First-principles data

bare (0001)-oriented rhenium surface, ordered monolayer of the amine C12H27N (R-NH2 → RNH2*, R = dodecyl)
functional: r²SCAN+rVV10 on rev-vdW-DF2 geometries
remark: not checked against measurements; a small difference, which magnifies errors
grafting energy per additional molecule between grafting densities of 3.81 and 4.36 nm⁻² (negative = favourable): -1.2 eV
grafting energy per additional molecule between grafting densities of 4.36 and 5.08 nm⁻² (negative = favourable): -1.0 eV

unfunctionalized NiAl(110), ordered monolayer of the carboxylic acid C13H10O2 (R-COOH → RCOO* + ½ H2, R = biphenyl-4-yl)
functional: rev-vdW-DF2
remark: not checked against measurements; a small difference, which magnifies errors
grafting energy per additional molecule between grafting densities of 3.46 and 4.33 nm⁻² (negative = favourable): -2.7 eV

bare rutile SnO2(110), ordered monolayer of the amine C8H19N (R-NH2 → RNH2*, R = octyl)
functional: BEEF-vdW on rev-vdW-DF2 geometries
remark: not checked against measurements; sensitive to the slab's thickness; a small difference, which magnifies errors; at one density or more, not every molecule is bonded to the surface
grafting energy per additional molecule between grafting densities of 3.11 and 4.66 nm⁻² (negative = favourable): -1.0 eV

bare RuAl(110), ordered monolayer of the thiol C4H10S (R-SH → RS* + ½ H2, R = butyl)
functional: rev-vdW-DF2
remark: not checked against measurements; r2SCAN+rVV10's magnetism here may be an artefact; a small difference, which magnifies errors
grafting energy per additional molecule between grafting densities of 3.19 and 3.99 nm⁻² (negative = favourable): -2.5 eV
grafting energy per additional molecule between grafting densities of 3.99 and 5.32 nm⁻² (negative = favourable): -1.7 eV

Si(111), with one OH on each top Si atom, ordered monolayer of the silanetriol C18H40O3Si (O-H* + R-Si(OH)3 → O-Si(OH)2R* + H2O, R = octadecyl)
functional: BEEF-vdW on rev-vdW-DF2 geometries
remark: not checked against measurements; the silanes aren't cross-linked; a small difference, which magnifies errors
grafting energy per additional molecule between grafting densities of 3.13 and 3.91 nm⁻² (negative = favourable): -0.7 eV

bare AlN(10-10), ordered monolayer of the carboxylic acid C8H8O2 (R-COOH → RCOO* + H*, R = benzyl, H* on a surface anion)
functional: optB88-vdW on rev-vdW-DF2 geometries
remark: not checked against measurements; a small difference, which magnifies errors
grafting energy per additional molecule between grafting densities of 2.59 and 3.24 nm⁻² (negative = favourable): -5.3 eV
grafting energy per additional molecule between grafting densities of 3.24 and 4.32 nm⁻² (negative = favourable): -2.8 eV

bare α-Al2O3(1-102) slab, ordered monolayer of the thiol C10H5F17S (R-SH → RS* + H*, R = 1H,1H,2H,2H-perfluorodecyl, H* on a surface anion)
functional: BEEF-vdW on rev-vdW-DF2 geometries
remark: not checked against measurements; a small difference, which magnifies errors
grafting energy per additional molecule between grafting densities of 2.05 and 2.74 nm⁻² (negative = favourable): -2.0 eV
grafting energy per additional molecule between grafting densities of 2.74 and 3.08 nm⁻² (negative = favourable): -0.3 eV

unfunctionalized GaN(10-10), ordered monolayer of the thiol C12H10S (R-SH → RS* + H*, R = biphenyl-4-yl, H* on a surface anion)
functional: BEEF-vdW on rev-vdW-DF2 geometries
remark: not checked against measurements; a small difference, which magnifies errors
grafting energy per additional molecule between grafting densities of 2.43 and 3.04 nm⁻² (negative = favourable): -3.3 eV
grafting energy per additional molecule between grafting densities of 3.04 and 4.06 nm⁻² (negative = favourable): -2.5 eV